Computed values

Crystal  Symmetry  Case  Theory  Remark  Result
Ga3NAs2  P3m1  at 6 GPa  MS-PBEl  -  mean atomic volume 17.9 Å³/atom
GaB4P4Sb  Imm2  -  optPBE-vdW  -  mean atomic volume 14.8 Å³/atom
L10 NbIr  -  [100] axis strained by -1.5%, remaining dimensions unchanged  r²SCAN  -  mean NN distance 2.789 angstrom; shortest Ir nearest-neighbour distance 2.789 angstrom; maximum distance from Ir to its first-shell neighbors 2.861 angstrom
ordered GeS0.25Se0.25Te0.5  R3m  -  r²SCAN  -  mean atomic volume 25.1 Å³/atom
TiAgCu4  F-43m  -  r²SCAN  -  λep 0.699; conduction-electron mean free path at 300 K 2.220 nm
Ir2CoCuAl4  C222  -  DFT-LDA  -  net spin moment 0.11 μB per atom
SrMgTi2SnO8  Cm  -  HSE  without LO-TO splitting  highest Γ-point phonon frequency 711 cm-1
BaGeF6  R-3m  on the lattice of BaSiF6  r2SCANh  -  calculated Eg^dir 8.335 eV
Y6BiO12  R-3  [0001] axis strained by -2.4%, remaining dimensions unchanged  MACE-MPA-0 (machine-learned potential)  -  lowest zone-center optical phonon frequency (negative if imaginary) 112.8 cm-1
Be3Hg2ZnS6  P3m1  -  GGA-PBEsol  without LO-TO splitting  highest Γ-point phonon frequency 635 cm-1
Ca5MgS6  C2/m  -  SevenNet-0 (machine-learned potential)  -  polycrystalline shear modulus in the Voigt-Reuss-Hill approximation 30.16 GPa; polycrystalline Young's modulus (Hill) 77.80 GPa; isotropic Poisson ratio (VRH) 0.290; longitudinal wave velocity of the polycrystalline aggregate 6.297 km s⁻¹; aggregate shear-wave velocity VS 3.425 km s⁻¹; Debye temperature from elastic wave velocities 403.3 K
Zn2PbO4  Fd-3m  -  HSE  -  mean atomic volume 12.2 Å³/atom
SrCaYAgSe4  P2/m  (001)-plane biaxial strain: +1.6%, cell clamped out of plane  r²SCAN  -  mean NN distance 2.944 angstrom; shortest Se nearest-neighbour distance 2.880 angstrom; maximum distance from Se to its first-shell neighbors 3.126 angstrom
ScSe  P63/mmc  -  WC  -  calculated band gap 0.00 eV
Na2SnO3  C2/c  -  r2SCAN+D3(BJ)  -  mean atomic volume 14.4 Å³/atom
Mg3Pt2ZnGa3  P-62m  -  GAM  -  mean atomic volume 16.9 Å³/atom